Calculated properties

Q: What does LDA give for SnHgSe₂ in R3m, No. 160 (remark: without LO-TO splitting)?
A: The highest optical phonon frequency at Γ is 206 cm-1.